Calculations on substitutional Li on the Al site (Li_Al) in tetragonal copper dialuminide (space group I4/mcm, No. 140) (rich conditions defined by equilibrium with the elemental solids or by vacancy formation energies falling to zero, other intermetallic or compound phases disregarded) with RPBE on r²SCAN geometries (remark: not checked against measurements) yield a solution energy (Cu-rich, Li from bulk Li) of -0.15 eV and a solution energy (Al-rich, Li from bulk Li) of 0.08 eV. Calculations on an extra Mg atom in amorphous SiOₓ with x = 1.5 (q = +1, midgap Fermi level, mean over the most stable site in each supercell) with r²SCAN+rVV10 on r²SCAN geometries (remark: not checked against measurements; the glass is a bond-switching model; the glass settled further in some cells) yield a solution energy (against bulk Mg) of 1.07 eV and a solution energy (against a free Mg atom) of -0.74 eV. Calculations on interstitial Na (Na_i) in cubic zirconium(III) nitride (space group Fm-3m, No. 225) with RPBE on r²SCAN geometries (remark: not checked against measurements) yield a solution energy (against bulk Na) of 8.78 eV. With PBE0-D3(BJ) on r²SCAN+rVV10 geometries, we obtain for one CO2 molecule in a-SiC:H with 42 at.% H (modeled as Si40C44H60) (deepest energy well in a single cell, centered 2.25 Å from the closest atom of the undisturbed matrix, with a closest contact of 2.35 Å between O and H) (remark: not checked against measurements; the glass is a bond-switching model; for the intact gas, which may also react with the glass) a solution energy (from the free gas, negative if bound) of -0.17 eV. Calculations on an extra Ga atom in amorphous Ti37Al27C36 (relaxed from the largest voids, mean over sites) with RPBE on r²SCAN geometries (remark: not checked against measurements; a learned potential made the glass) yield a solution energy (against bulk Ga) of 0.46 eV. With PBEsol on r²SCAN geometries, we obtain for Ge interstitial in a-Al2O3 (q = +1, midgap Fermi level, mean over the most stable site in each supercell) (remark: not checked against measurements; a learned potential made the glass) a solution energy (against bulk Ge) of 2.14 eV and a solution energy (against a free Ge atom) of -2.01 eV. Calculations on an extra Ru atom in amorphous SiOCN with 11% H (charge -1, Fermi level at mid-gap, mean over cells' lowest sites) with PBEsol on r²SCAN geometries (remark: not checked against measurements; the glass is a bond-switching model) yield a solution energy (against bulk Ru) of 3.80 eV and a solution energy (against a free Ru atom) of -3.97 eV. With r2SCAN meta-GGA, we obtain for F bound to the N vacancy in cubic hafnium(III) nitride (space group Fm-3m, No. 225) (F neighboring 6 Hf, incl. N vacancy formation, μ_F from F2(g), μ_N from pure N) (remark: not checked against measurements) a solution energy (without zero-point energy) of 1.26 eV and a solution energy (with zero-point energy) of 1.26 eV. Calculations on B bound to the Ti vacancy in orthorhombic titanium disilicide (space group Fddd, No. 70) (B coordinated by 4 Si and 2 Ti, vacancy formation energy included, B referenced to α-rhombohedral boron and removed Ti to elemental Ti) with PBEsol on rescaled r²SCAN geometries (remark: not checked against measurements) yield a solution energy (without zero-point energy) of 4.56 eV. Calculations on F trapped at a vacancy in Ag (space group Fm-3m) (F next to 12 Ag, including the vacancy's formation, F taken from F2 gas) with PBEsol on rescaled r²SCAN geometries (remark: not checked against measurements) yield a solution energy (without zero-point energy) of -1.28 eV. With r2SCAN meta-GGA, we obtain for Mg interstitial in a-InGaZnO4 (q = +2, midgap Fermi level, mean over the most stable site in each supercell) (remark: not checked against measurements; a learned potential made the glass) a solution energy (against bulk Mg) of -5.23 eV and a solution energy (against a free Mg atom) of -6.94 eV. Calculations on substitutional Cu on the Al site (Cu_Al) in tetragonal titanium trialuminide (space group I4/mmm, No. 139) (lowest-energy inequivalent site) with r2SCAN meta-GGA (remark: not checked against measurements) yield a solution energy (against bulk Cu and bulk Al) of 0.80 eV.